Relaxed structures from a DFT study of these cases:
- a parallel bilayer of GaSe in AbbA BccB stacking; at +4% biaxial strain, sites lettered from the bottom, anions in capitals
- a parallel bilayer of GaSe midway between AbbA BccB and AbbA CaaC stacking; at +4% biaxial strain, sites lettered from the bottom, anions in capitals
- a parallel bilayer of GaSe in AbbA AbbA stacking; at +4% biaxial strain, sites lettered from the bottom, anions in capitals
- a parallel bilayer of GaSe sliding from AbbA BccB to AbbA CaaC stacking; at +4% biaxial strain, sites lettered from the bottom, anions in capitals
- a parallel bilayer of GaSe with its upper layer shifted 1/6 of the cell's long diagonal from AbbA AbbA stacking; at +4% biaxial strain, sites lettered from the bottom, anions in capitals
- a parallel bilayer of GaSe with its upper layer shifted 5/12 of the cell's long diagonal from AbbA AbbA stacking; at +4% biaxial strain, sites lettered from the bottom, anions in capitals

They can include metastable forms, forms that only their symmetry keeps from distorting, and reference structures, such as a clean host or a free molecule. Many lattices were held, and may come from another functional.

A free-standing sheet (2 Ga and 2 Se atoms), relaxed in r2SCAN+rVV10:
4
Lattice="3.3783 -1.9505 0 3.3783 1.9505 0 0 0 19" pbc="T T F"
Se 0 0 7.186
Ga 2.252 0 8.28
Ga 2.252 0 10.72
Se 0 0 11.814

A free-standing sheet (4 Ga and 4 Se atoms), relaxed in r2SCAN+rVV10:
8
Lattice="3.3783 -1.9505 0 3.3783 1.9505 0 0 0 27" pbc="T T F"
Se 0 0 6.883
Ga 2.252 0 7.977
Ga 2.252 0 10.415
Se 0 0 11.511
Se 0 0 15.489
Ga 2.252 0 16.585
Ga 2.252 0 19.023
Se 0 0 20.117

A free-standing sheet (4 Ga and 4 Se atoms), relaxed in r2SCAN+rVV10 with the layers' lateral shift held:
8
Lattice="3.3783 -1.9505 0 3.3783 1.9505 0 0 0 27" pbc="T T F"
Se 0.015 0 7.048
Ga 2.267 0 8.141
Ga 2.239 0 10.58
Se 6.739 0 11.674
Se 1.144 0 15.326
Ga 3.389 0 16.42
Ga 3.364 0 18.858
Se 1.112 0 19.952

A free-standing sheet (4 Ga and 4 Se atoms), relaxed in r2SCAN+rVV10:
8
Lattice="3.3783 -1.9505 0 3.3783 1.9505 0 0 0 27" pbc="T T F"
Se 0 0 7.266
Ga 2.252 0 8.359
Ga 2.252 0 10.798
Se 0 0 11.891
Se 2.252 0 15.109
Ga 4.504 0 16.202
Ga 4.504 0 18.64
Se 2.252 0 19.734

A free-standing sheet (4 Ga and 4 Se atoms), relaxed in r2SCAN+rVV10 with the layers' lateral shift held:
8
Lattice="3.3783 -1.9505 0 3.3783 1.9505 0 0 0 27" pbc="T T F"
Se 6.747 0 7.227
Ga 2.242 0 8.321
Ga 2.262 0 10.759
Se 0.01 0 11.852
Se 2.807 0 15.148
Ga 5.065 0 16.241
Ga 5.073 0 18.679
Se 2.821 0 19.773

A free-standing sheet (4 Ga and 4 Se atoms), relaxed in r2SCAN+rVV10 with the layers' lateral shift held:
8
Lattice="3.3783 -1.9505 0 3.3783 1.9505 0 0 0 27" pbc="T T F"
Se 6.753 0 7.196
Ga 2.248 0 8.289
Ga 2.258 0 10.728
Se 0.002 0 11.822
Se 3.381 0 15.178
Ga 5.637 0 16.272
Ga 5.626 0 18.711
Se 3.374 0 19.804

A free-standing sheet (2 Ga and 2 Se atoms), relaxed in r2SCAN+rVV10:
4
Lattice="3.3547 -1.9505 0 3.3547 1.9505 0 0 0 19" pbc="T T F"
Se 6.707 0 7.18
Ga 2.238 0 8.281
Ga 2.238 0 10.719
Se 6.707 0 11.82

A free-standing sheet (2 Ga and 2 Se atoms), relaxed in r2SCAN+rVV10:
4
Lattice="3.402 -1.9505 0 3.402 1.9505 0 0 0 19" pbc="T T F"
Se 0.002 0 7.192
Ga 2.266 0 8.28
Ga 2.266 0 10.72
Se 0.002 0 11.808

A free-standing sheet (2 Ga and 2 Se atoms), relaxed in rev-vdW-DF2:
4
Lattice="3.407 -1.967 0 3.407 1.967 0 0 0 19" pbc="T T F"
Se 0 0 7.156
Ga 2.271 0 8.27
Ga 2.271 0 10.73
Se 0 0 11.844

A free-standing sheet (4 Ga and 4 Se atoms), relaxed in rev-vdW-DF2:
8
Lattice="3.407 -1.967 0 3.407 1.967 0 0 0 27" pbc="T T F"
Se 0 0 6.872
Ga 2.271 0 7.986
Ga 2.271 0 10.446
Se 0 0 11.563
Se 0 0 15.437
Ga 2.271 0 16.554
Ga 2.271 0 19.014
Se 0 0 20.128

A free-standing sheet (4 Ga and 4 Se atoms), relaxed in rev-vdW-DF2 with the layers' lateral shift held:
8
Lattice="3.407 -1.967 0 3.407 1.967 0 0 0 27" pbc="T T F"
Se 0.015 0 7.026
Ga 2.286 0 8.139
Ga 2.259 0 10.599
Se 6.797 0 11.716
Se 1.152 0 15.284
Ga 3.416 0 16.401
Ga 3.395 0 18.861
Se 1.123 0 19.974

A free-standing sheet (4 Ga and 4 Se atoms), relaxed in rev-vdW-DF2:
8
Lattice="3.407 -1.967 0 3.407 1.967 0 0 0 27" pbc="T T F"
Se 0 0 7.25
Ga 2.271 0 8.363
Ga 2.271 0 10.823
Se 0 0 11.939
Se 2.271 0 15.062
Ga 4.543 0 16.177
Ga 4.543 0 18.636
Se 2.271 0 19.749

A free-standing sheet (4 Ga and 4 Se atoms), relaxed in rev-vdW-DF2 with the layers' lateral shift held:
8
Lattice="3.407 -1.967 0 3.407 1.967 0 0 0 27" pbc="T T F"
Se 6.805 0 7.211
Ga 2.263 0 8.324
Ga 2.28 0 10.784
Se 0.009 0 11.9
Se 2.832 0 15.1
Ga 5.11 0 16.216
Ga 5.114 0 18.676
Se 2.843 0 19.789

A free-standing sheet (4 Ga and 4 Se atoms), relaxed in rev-vdW-DF2 with the layers' lateral shift held:
8
Lattice="3.407 -1.967 0 3.407 1.967 0 0 0 27" pbc="T T F"
Se 6.811 0 7.18
Ga 2.268 0 8.293
Ga 2.276 0 10.753
Se 0.001 0 11.869
Se 3.408 0 15.131
Ga 5.683 0 16.247
Ga 5.675 0 18.707
Se 3.404 0 19.82

A free-standing sheet (2 Ga and 2 Se atoms), relaxed in rev-vdW-DF2:
4
Lattice="3.3831 -1.967 0 3.3831 1.967 0 0 0 19" pbc="T T F"
Se 6.764 0 7.15
Ga 2.257 0 8.271
Ga 2.257 0 10.729
Se 6.764 0 11.85

A free-standing sheet (2 Ga and 2 Se atoms), relaxed in rev-vdW-DF2:
4
Lattice="3.4308 -1.967 0 3.4308 1.967 0 0 0 19" pbc="T T F"
Se 0.002 0 7.162
Ga 2.286 0 8.27
Ga 2.286 0 10.73
Se 0.002 0 11.838

A free-standing sheet (2 Ga and 2 Se atoms), relaxed in optB86b-vdW:
4
Lattice="3.3984 -1.9621 0 3.3984 1.9621 0 0 0 19" pbc="T T F"
Se 0 0 7.156
Ga 2.266 0 8.273
Ga 2.266 0 10.727
Se 0 0 11.844

A free-standing sheet (4 Ga and 4 Se atoms), relaxed in optB86b-vdW:
8
Lattice="3.3984 -1.9621 0 3.3984 1.9621 0 0 0 27" pbc="T T F"
Se 0 0 6.876
Ga 2.266 0 7.992
Ga 2.266 0 10.447
Se 0 0 11.567
Se 0 0 15.433
Ga 2.266 0 16.553
Ga 2.266 0 19.008
Se 0 0 20.124

A free-standing sheet (4 Ga and 4 Se atoms), relaxed in optB86b-vdW with the layers' lateral shift held:
8
Lattice="3.3984 -1.9621 0 3.3984 1.9621 0 0 0 27" pbc="T T F"
Se 0.015 0 7.028
Ga 2.281 0 8.144
Ga 2.253 0 10.599
Se 6.779 0 11.718
Se 1.15 0 15.282
Ga 3.408 0 16.401
Ga 3.385 0 18.856
Se 1.119 0 19.972

A free-standing sheet (4 Ga and 4 Se atoms), relaxed in optB86b-vdW:
8
Lattice="3.3984 -1.9621 0 3.3984 1.9621 0 0 0 27" pbc="T T F"
Se 0 0 7.251
Ga 2.266 0 8.367
Ga 2.266 0 10.822
Se 0 0 11.94
Se 2.266 0 15.061
Ga 4.531 0 16.178
Ga 4.531 0 18.633
Se 2.266 0 19.748

A free-standing sheet (4 Ga and 4 Se atoms), relaxed in optB86b-vdW with the layers' lateral shift held:
8
Lattice="3.3984 -1.9621 0 3.3984 1.9621 0 0 0 27" pbc="T T F"
Se 6.788 0 7.214
Ga 2.257 0 8.33
Ga 2.274 0 10.785
Se 0.009 0 11.903
Se 2.825 0 15.098
Ga 5.096 0 16.215
Ga 5.102 0 18.67
Se 2.836 0 19.785

A free-standing sheet (4 Ga and 4 Se atoms), relaxed in optB86b-vdW with the layers' lateral shift held:
8
Lattice="3.3984 -1.9621 0 3.3984 1.9621 0 0 0 27" pbc="T T F"
Se 6.794 0 7.182
Ga 2.263 0 8.297
Ga 2.27 0 10.752
Se 0.001 0 11.87
Se 3.399 0 15.13
Ga 5.669 0 16.248
Ga 5.661 0 18.703
Se 3.396 0 19.818

A free-standing sheet (2 Ga and 2 Se atoms), relaxed in optB86b-vdW:
4
Lattice="3.3747 -1.9621 0 3.3747 1.9621 0 0 0 19" pbc="T T F"
Se 6.747 0 7.15
Ga 2.252 0 8.273
Ga 2.252 0 10.727
Se 6.747 0 11.85

A free-standing sheet (2 Ga and 2 Se atoms), relaxed in optB86b-vdW:
4
Lattice="3.4222 -1.9621 0 3.4222 1.9621 0 0 0 19" pbc="T T F"
Se 0.002 0 7.162
Ga 2.28 0 8.273
Ga 2.28 0 10.727
Se 0.002 0 11.838

A free-standing sheet (2 Ga and 2 Se atoms), relaxed in LDA:
4
Lattice="3.3383 -1.9274 0 3.3383 1.9274 0 0 0 19" pbc="T T F"
Se 0 0 7.198
Ga 2.226 0 8.295
Ga 2.226 0 10.705
Se 0 0 11.802

A free-standing sheet (4 Ga and 4 Se atoms), relaxed in LDA:
8
Lattice="3.3383 -1.9274 0 3.3383 1.9274 0 0 0 27" pbc="T T F"
Se 0 0 6.986
Ga 2.226 0 8.082
Ga 2.226 0 10.492
Se 0 0 11.591
Se 0 0 15.409
Ga 2.226 0 16.508
Ga 2.226 0 18.918
Se 0 0 20.014

A free-standing sheet (4 Ga and 4 Se atoms), relaxed in LDA with the layers' lateral shift held:
8
Lattice="3.3383 -1.9274 0 3.3383 1.9274 0 0 0 27" pbc="T T F"
Se 0.012 0 7.147
Ga 2.237 0 8.243
Ga 2.216 0 10.653
Se 6.663 0 11.753
Se 1.125 0 15.247
Ga 3.345 0 16.347
Ga 3.329 0 18.757
Se 1.103 0 19.853

A free-standing sheet (4 Ga and 4 Se atoms), relaxed in LDA:
8
Lattice="3.3383 -1.9274 0 3.3383 1.9274 0 0 0 27" pbc="T T F"
Se 0 0 7.398
Ga 2.226 0 8.494
Ga 2.226 0 10.904
Se 0 0 12.005
Se 2.226 0 14.996
Ga 4.451 0 16.095
Ga 4.451 0 18.506
Se 2.226 0 19.601

A free-standing sheet (4 Ga and 4 Se atoms), relaxed in LDA with the layers' lateral shift held:
8
Lattice="3.3383 -1.9274 0 3.3383 1.9274 0 0 0 27" pbc="T T F"
Se 6.668 0 7.359
Ga 2.216 0 8.454
Ga 2.235 0 10.864
Se 0.009 0 11.964
Se 2.775 0 15.036
Ga 5.007 0 16.136
Ga 5.011 0 18.546
Se 2.786 0 19.641

A free-standing sheet (4 Ga and 4 Se atoms), relaxed in LDA with the layers' lateral shift held:
8
Lattice="3.3383 -1.9274 0 3.3383 1.9274 0 0 0 27" pbc="T T F"
Se 6.673 0 7.318
Ga 2.222 0 8.414
Ga 2.231 0 10.824
Se 0.002 0 11.924
Se 3.34 0 15.076
Ga 5.569 0 16.176
Ga 5.56 0 18.586
Se 3.335 0 19.682

A free-standing sheet (2 Ga and 2 Se atoms), relaxed in LDA:
4
Lattice="3.3149 -1.9274 0 3.3149 1.9274 0 0 0 19" pbc="T T F"
Se 6.628 0 7.192
Ga 2.212 0 8.296
Ga 2.212 0 10.704
Se 6.628 0 11.808

A free-standing sheet (2 Ga and 2 Se atoms), relaxed in LDA:
4
Lattice="3.3617 -1.9274 0 3.3617 1.9274 0 0 0 19" pbc="T T F"
Se 0.002 0 7.205
Ga 2.239 0 8.295
Ga 2.239 0 10.705
Se 0.002 0 11.795

A free-standing sheet (4 Ga and 4 Se atoms), relaxed in r2SCAN+rVV10 with the layers' lateral shift held:
8
Lattice="3.3783 -1.9505 0 3.3783 1.9505 0 0 0 27" pbc="T T F"
Se 3.376 1.938 7.123
Ga 2.251 -0.012 8.217
Ga 2.255 0.009 10.655
Se 3.379 -1.935 11.75
Se 3.379 0.472 15.25
Ga 5.634 0.479 16.345
Ga 5.629 0.5 18.783
Se 3.376 0.5 19.877
